Simulation summary

With HSE06 hybrid DFT, we obtain for ZnIn₂SnSb₄(001) surface (I4̄2m, no. 121) (outermost layer half a plane of Sb, subsurface ZnSn, from the bulk band edges) a VBM depth below vacuum of 4.92 eV. With r2SCAN+U, we obtain for Sr₂NbMoO₆(111̄) surface (C2/m, no. 12) (outermost layer Sr₂O₂, subsurface O, from the bulk band edges) a VBM depth below vacuum of 2.45 eV. With HSE06 hybrid DFT, we obtain for the (110) surface of AgInSeS (Cc) (ending in Se over In, from the bulk band edges) a VBM depth below vacuum of 6.09 eV. Calculations on CaY₂O₄(100) surface (Fd3̄m, no. 227) (outermost layer half a plane of Ca, subsurface 2 O, from the bulk band edges) with r2SCAN meta-GGA yield a VBM depth below vacuum of 5.31 eV. Calculations on Ca₃Fe₂O₅Cl₂(103) surface (I4/mmm, no. 139) (outermost layer half a plane of Ca, subsurface Cl, from the bulk band edges) with r2SCAN+U+rVV10 yield a VBM depth below vacuum of 5.39 eV. With r2SCAN meta-GGA, we obtain for the (103) surface of Cu2MgSiSe4 (I-42m) (ending in Se over Si, from the bulk band edges) a VBM depth below vacuum of 5.22 eV. Calculations on LaAuO₃(010) surface (Pbcm, no. 57) (outermost layer LaO₂, subsurface Au, from the bulk band edges) with r2SCAN meta-GGA yield a VBM depth below vacuum of 5.32 eV. Calculations on KAlTe₂(110) surface (I4/mcm, no. 140) (outermost layer half a plane of K, subsurface Te, from the bulk band edges) with HSE06 hybrid DFT yield a VBM depth below vacuum of 3.66 eV.